First-principles data

Ag₃CuAl₈ (space group C222, No. 21), +0.8% biaxial strain in the (001) plane
functional: PET-OMAD-S (machine-learned potential)
volume: 16.7 Å³/atom

ordered Mg₀.₅Zn₀.₅O (space group P4/mmm, No. 123)
functional: DFT (PBE)
volume: 9.9 Å³/atom